Within rev-vdW-DF2, the band of the N-H stretch of weakly hydrogen-bonded NH2 bonded to Si (one mode per cell) at the reacting site after the step N-H* + HfI4 → N-HfI3* + HI on β-Si₃N₄(0001) with 6.0 NH₂/nm² and 6.0 NH/nm² (1.5 nm² supercell) (remark: such values missed their lab check in r2SCAN+rVV10; the product may have lower forms) is found to have a harmonic wavenumber of 3315 cm-1.
Within ωB97X-D3(BJ), an intermediate in the gas-phase oxidative addition of N₂H₄ to RuCl₂(CO)₂ to give Ru(NH₂)₂Cl₂(CO)₂ (on the singlet surface, new bonds made with the old ones still present) is found to have an entropy at 298 K and 1 bar relative to the separated reactants of -187.9 J/(mol K) and a total Hirshfeld charge on the first reactant's atoms of -0.42 e.
Within r2SCAN meta-GGA, the point defect Mo_Zn in MgZnO₂ in Pmc2₁, orthorhombic (atomically ordered alloy) is found to have a distance from the Mo atom to its nearest neighbour, O (charge +4) of 1.80 Å, a displacement of the Mo atom from the lattice site (charge +4) of 0.24 Å, a distance from the Mo atom to its nearest neighbour, O (charge +3) of 1.80 Å, a displacement of the Mo atom from the lattice site (charge +3) of 0.28 Å, a distance from the Mo atom to its nearest neighbour, O (charge +2) of 1.93 Å and a displacement of the Mo atom from the lattice site (charge +2) of 0.29 Å.
Within PBEsol on rescaled r2SCAN geometries, an unsupported Ø 1.49 nm nanowire with [110] axial orientation, made of AuAl₂ in Fm-3m, cubic (41 atoms/cell, cell formula Al₂₇Au₁₄) (remark: partly reconstructed from the ideal cut) is found to have a density of states at the Fermi level of 0.393 states/(eV atom).
the reaction MoF5* → MoF4* + F* on Si-terminated tetragonal MoSi2(112) precovered with 3.2 N(CH3)2 per nm² (1.24 nm² cell) was studied in harmonic transition-state theory on optB88-vdW//rev-vdW-DF2 (remark: the same calculation in rev-vdW-DF2 missed its lab check on clean surfaces' barriers; no saddle, as the path falls straight to the products; may be too fast, as any rise to the separated fragments isn't counted; further bonds break past the saddle), where its log10 of the reaction probability per collision from the gas (300 °C, if the layer doesn't block it) equals 0.0.
the product complex of the gas-phase protolysis RhF₆ + (CH₃)₂NNH₂ → Rh(CH₃N(CH₃)NH)F₅ + HF (spin quartet) was studied in PW6B95-D3(BJ)//ωB97X-D3(BJ) (remark: not checked against measurements), where its enthalpy at 298 K relative to the separated reactants equals -376.9 kJ/mol.
Within DFT (PBEsol), interphase-boundary diffusion of Sc along coincidence-matched Ru(0001)/Ti-terminated TiN(111) (16:13 heterointerface supercell, azimuthal angle 13.9°, misfit strain of 0.3% and 0.3% accommodated in TiN) (remark: the same calculation in r2SCAN missed its lab check; an idealized interface) is found to have an activation energy including any defect formation (along [2-1-10]) of 4.21 eV, an activation energy including any defect formation (along [01-10]) of 4.21 eV, an activation energy in the easiest direction minus the bulk's of -0.87 eV and an activation energy in the easiest direction minus the bulk's, plus the segregation energy of -1.20 eV.
Within r2SCAN meta-GGA, an O atom (bonded to 3 In and 1 Zn; 2.68 Å from the defect) at interstitial H (charge -1; as a hydroxyl; nearest metals Zn at 2.4 Å, In at 2.6 Å, In at 2.7 Å, Ga at 2.9 Å and Zn at 2.9 Å) in amorphous indium gallium zinc oxide with an atomic ratio of In:Ga:Zn = 1:1:2 (remark: not checked against measurements; a learned potential made the glass; it may ionize in a larger cell; metals trap two of the electrons, and in HSE06 such forms are almost never as stable as charge +1; includes a lasting rearrangement of the glass; without the cell's charged background, about 0.2 eV higher per unit of positive charge; with the core hole its sign may differ) is found to have an initial-state O 1s binding-energy shift (relative to its element's mean in the defect-free film) of -0.08 eV and an initial-state O 1s binding-energy shift (relative to the same atom without the defect) of 0.20 eV.
Within RPBE//rev-vdW-DF2, ZrF₃ adsorbed at the Si-terminated ZrSi₂(021) surface, indexed with c < a < b (remark: the same calculation in rev-vdW-DF2 missed its lab check on binding energies) is found to have a harmonic free energy of adsorption at 10 Pa (200 °C) of -0.63 eV, a harmonic free energy of adsorption at 10 Pa (300 °C) of -0.35 eV and a harmonic free energy of adsorption at 10 Pa (400 °C) of -0.08 eV.
Within r2SCAN meta-GGA, N on O's site with added H near the interface of amorphous SiO2 on amorphous InGaZnO4 (model 2) (1.5 Å into the amorphous InGaZnO4 from interface 1) (remark: one site in one model; the defect moves or rebonds away from this site; an unsure charge correction; not checked against measurements) is found to have a binding energy (positive if bound) relative to a free H atom (Fermi level at mid-gap of amorphous InGaZnO4) of 3.78 eV.
Within optB88-vdW//rev-vdW-DF2, the reaction N2H4* → 2 NH2* on Ru(10-15) precovered with 0.6 cymene per nm² (1.69 nm² cell, cymene: p-cymene) (remark: the same calculation in rev-vdW-DF2 missed its lab check on clean surfaces' barriers; the search may have missed a lower arrangement of the layer) is found to have an activation barrier from the adsorbed reactant of 0.41 eV and a reverse activation barrier from the separately adsorbed products of 2.91 eV.
Ir on W's site in W2C in P-31m (rich limits set by the pure elements or spontaneous vacancies, ignoring other compounds) was studied in r2SCAN meta-GGA (remark: not checked against measurements), where its solution energy (W-rich, Ir from bulk Ir) equals 1.12 eV and its solution energy (C-rich, Ir from bulk Ir) equals 1.07 eV.
W_Hf–Hᵢ in HfZrO₄ in Pc, monoclinic (N↑ − N↓ equivalent to 2 μB at q = +1 and 1 μB at q = 0, higher-lying local minimum at q = +1) was studied in DD-r2SCAN (remark: a lower electronic state was found; one vibration describes it poorly; from an extrapolated curve; such barriers missed their lab check, and real ones can be far lower), where its classical capture barrier from the configuration-coordinate curves (electron capture at charge +1) equals 0.00 eV and its Marcus capture barrier (electron capture at charge +1) equals 0.03 eV.
Within r2SCAN meta-GGA, an O atom (neighbours Ga at 1.90 Å (which has 4 O), Zn at 2.06 Å (4 O), In at 2.10 Å (6 O), In at 2.45 Å (6 O); 3.74 Å from the defect) at interstitial H (charge -1; as H on metal; nearest metals Zn at 1.7 Å, In at 1.8 Å, In at 2.8 Å, In at 2.8 Å and Ga at 3.4 Å) in amorphous indium gallium zinc oxide with an atomic ratio of In:Ga:Zn = 3:1:2 (remark: not checked against measurements; a learned potential made the glass; usually not the lowest form at this charge; without the cell's charged background, about 0.2 eV higher per unit of positive charge; with the core hole its sign may differ) is found to have an initial-state O 1s binding-energy shift (relative to its element's mean in the defect-free film) of -0.27 eV and an initial-state O 1s binding-energy shift (relative to the same atom without the defect) of -0.50 eV.
Within HSE06 hybrid DFT, Li_Al–Ti_Al in AlN (charge 0, spin 1/2, about Cs symmetry, nucleus: N with 4 Al at 1.89 to 1.90 Å, 2.89 Å from the atom with the most spin) is found to have an isotropic ¹⁴N hyperfine coupling a of 3.60 MHz, an axial ¹⁴N hyperfine coupling b (A∥ = a + 2b) of 2.51 MHz, a quadrupole coupling eQVzz/h of ¹⁴N of 0.20 MHz, a field-gradient asymmetry η of 0.28, a net spin on the atom (in its Voronoi cell) of 0.043 electrons and a net s spin on the atom (in its PAW sphere) of 0.002 electrons.
P_Te–Hᵢ in ZnTe (charge 0, C3v symmetry, local vibrational mode: the 2nd highest of 7 found about its light atoms, a bend or wag of H across its bond to P, 2-fold degenerate) was studied in r2SCAN meta-GGA (remark: the defect has a further local mode, which wasn't calculated), where its share of the mode's kinetic energy (on the defect's H) equals 0.92 and its share of the mode's kinetic energy (on the defect's P) equals 0.07.